{"formula": "SrLaZnNbO6", "sg": "P21", "case": "(11-2) surface", "xc": "DFT (r2SCAN)", "surface energy [J/m2]": 1.17}
{"formula": "niobium iridium aluminum antimonide (Nb3Ir4Al2Sb3)", "sg": "P-43m", "case": "(110) surface", "xc": "r²SCAN+rVV10", "surface energy [J/m2]": 2.36}
{"formula": "Ba2AlSbTe2(100)", "sg": "Pnma", "xc": "r²SCAN+rVV10", "surface energy [J/m2]": 0.56}
{"formula": "lead zirconium titanium oxide (Pb5ZrTi4O15)", "sg": "Cmm2", "case": "(150) surface", "xc": "DFT (r2SCAN)", "surface energy [J/m2]": 0.82}
{"formula": "intermetallic ErScNi(001)", "sg": "Pnma", "case": "no spin", "xc": "DFT (r2SCAN)", "surface energy [J/m2]": 1.25}
{"formula": "intermetallic TiNbAl2(021)", "sg": "Cmmm", "xc": "DFT (r2SCAN)", "surface energy [J/m2]": 1.92}
{"formula": "Be27PoS26(0001)", "sg": "R3m", "xc": "DFT (r2SCAN)", "remark": "may be polar", "surface energy [J/m2]": 0.92}
{"formula": "magnesium beryllium selenide (MgBeSe2)", "sg": "I-42d", "case": "(110) surface", "xc": "DFT (r2SCAN)", "surface energy [J/m2]": 0.51}
{"formula": "Fe2Ti2TeSe(201)", "sg": "P-4m2", "case": "no spin", "xc": "r²SCAN+rVV10", "remark": "may be polar", "surface energy [J/m2]": 1.91}
{"formula": "SiO2", "sg": "I-42d", "case": "(100) surface", "xc": "DFT (r2SCAN)", "surface energy [J/m2]": 1.33, "lab value": "SiO2 (amorphous): mean surface energy = 0.26 J/m² (siloxane (Si-O-Si) surface)"}
{"formula": "intermetallic Pd5Cu2Ga(112)", "sg": "P4/mmm", "xc": "DFT (r2SCAN)", "surface energy [J/m2]": 1.48}
{"formula": "Al3SbP2(021)", "sg": "Cc", "xc": "r²SCAN+rVV10", "surface energy [J/m2]": 1.04}
{"formula": "ordered GeTe0.5S0.5(10-10)", "sg": "P63mc", "xc": "DFT (r2SCAN)", "surface energy [J/m2]": 0.23}
{"formula": "LiAg2SbS4", "sg": "Pmn21", "case": "(110) surface", "xc": "r²SCAN+rVV10", "surface energy [J/m2]": 0.31}
{"formula": "intermetallic LiCuAl(011)", "sg": "Imma", "xc": "DFT (r2SCAN)", "surface energy [J/m2]": 1.17}
{"formula": "intermetallic BaScGa(10-10)", "sg": "P-62m", "xc": "DFT-PBEsol", "remark": "perhaps lowered by a distortion", "surface energy [J/m2]": 0.58}